Computed values

We ran PBEsol on anti-K2NiF4-type Ba4As2O ((100)-plane biaxial strain: +2.4%, cell clamped out of plane) and found that its directional harmonic mean hole mass ⟨1/m_h*⟩⁻¹ is 0.267 m_0 and its avg. in-plane stress (+ = tension) is 2.255 GPa.
We ran PBE on 24R-silicon carbide [R3m, #160] (at 16 GPa) and found that its directional harmonic mean hole mass ⟨1/m_h*⟩⁻¹ is 0.652 m_0. When SiC (α, hexagonal, P63mc) at ambient pressure is measured, the hole mass is 1 m_e.
When Ag2PbSnSe4 [I-4, #82] ([110], [001] shear strain component = +3.38%) is calculated with PBE (remark: doubtful), the directional harmonic mean hole mass ⟨1/m_h*⟩⁻¹ is 0.743 m_0.
We ran LDA on spinel zinc indate (+2% strain along the [111] axis, no transverse cell relaxation) (remark: doubtful) and found that its directional harmonic mean hole mass ⟨1/m_h*⟩⁻¹ is 1.568 m_0.
We ran PBEsol on YAl4N5 [I4/m, #87] and found that its directional harmonic mean hole mass ⟨1/m_h*⟩⁻¹ is 0.448 m_0.
We ran PBE on InGa2AlO6 [Cm] (-3% uniaxial strain along [100], other dimensions held) and found that its directional harmonic mean hole mass ⟨1/m_h*⟩⁻¹ is 2.696 m_0, its strain energy is 6.913 meV/atom and its uniaxial stress (tension positive) is -6.070 GPa.
We ran GLLB-SC on HfZrS2Se2 [P3m1, #156] (ε_biax = +1.2% in the (0001) plane) and found that its directional harmonic mean hole mass ⟨1/m_h*⟩⁻¹ is 0.616 m_0.
We ran PBEsol on Pb2BiNbO6 [I4/m] and found that its directional harmonic mean hole mass ⟨1/m_h*⟩⁻¹ is 0.432 m_0.
When InScAlN3 [P3m1, #156] is calculated with PBE, the directional harmonic mean hole mass ⟨1/m_h*⟩⁻¹ is 0.588 m_0.
We ran WC on BaSrO2 [R-3m, #166] (ε_biax = -4.5% in the (0001) plane) and found that its directional harmonic mean hole mass ⟨1/m_h*⟩⁻¹ is 1.056 m_0, its strain energy is 41.98 meV/atom and its avg. in-plane stress (+ = tension) is -8.446 GPa.
We ran vdW-DF-cx on Al2Te3 [Cc] (remark: doubtful) and found that its directional harmonic mean hole mass ⟨1/m_h*⟩⁻¹ is 0.711 m_0.
We ran r²SCAN on CaHgC2O6 [R-3] and found that its directional harmonic mean hole mass ⟨1/m_h*⟩⁻¹ is 1.885 m_0.